Simulation summary

Formula & System & Method & Lowest Hirshfeld spin population on one ethoxo ligand & Highest Hirshfeld spin population on one ethoxo ligand \\
\hline
gaseous CrO2(OEt)2⁻ & doublet, anion of: diethoxodioxochromium & ωB97X-D3(BJ) & 0.04 & 0.05 \\